Calculated properties

Formula  Symmetry  Case  Functional  Remark  Result
CaLa₂ThN₄  I4/mmm  (1 0 0) slab, 12.8 Å thin film  GGA-PBEsol  -  surface energy 0.71 J/m2
Zr₄InC₂S  P6̄m2  neutral vacancy on the sulfur sublattice (VS), 32-atom supercell  r²SCAN  -  mean outward shift of the defect site's first shell of neighbours -0.002 Å; largest shift of a host atom 0.033 Å
ordered TaW₀.₂₅Mo₀.₇₅  Pmmm  -  HSE  -  density of states within about 0.4 eV of the Fermi level 0.689 states/eV per atom
Zr₆AuBi₂  P31m  neutral antisite gold on the zirconium sublattice (AuZr) (11-fold site), 27-atom supercell  BLYP  -  density of states within about 0.4 eV of the Fermi level 0.867 states/eV per atom
ordered TaMoS₃.₅Te₀.₅  P3m1  neutral vacancy on the molybdenum sublattice (VMo) (site 1 of 2), relative to the pure elements, supercell of 36 atoms  MACE-MPA-0 (machine-learned potential)  doubtful: it includes the strain energy of another functional's geometry  formation energy 5.67 eV
Cs2SnCl3Br  I4mm  (100) surface, 5.5 Å film  HISS+SOC  -  calculated smallest direct gap 3.991 eV
YCo₂Zn  R3m  -  SevenNet-l3i5 (machine-learned potential)  -  bulk modulus 108 GPa
ordered Ge₀.₅Si₀.₅O₂  P4̄2₁m  (0 0 1) slab, 11.2 Å thin film  r²SCAN+D3(BJ)  -  calculated band gap 1.65 eV
Zr₅Sn₃S  P6₃/mcm  neutral vacancy on the tin sublattice (VSn), 36-atom supercell  HISS  -  density of states within about 0.4 eV of the Fermi level 0.416 states/eV per atom
Ga₅AlP₂As₄  Pmm2  neutral antisite arsenic on the gallium sublattice (AsGa) (site 4 of 5), relative to the pure elements, supercell of 24 atoms  optB88-vdW  doubtful: it includes the strain energy of another functional's geometry  formation energy 2.28 eV
LiZrRhPb  F4̄3m  -  r²SCAN  -  formation energy -0.62 eV/atom
BaPtAuAs₂  P4/nmm  neutral antisite platinum on the arsenic sublattice (PtAs) (5-fold site), 30-atom supercell  GGA-PBEsol  -  density of states within about 0.4 eV of the Fermi level 0.391 states/eV per atom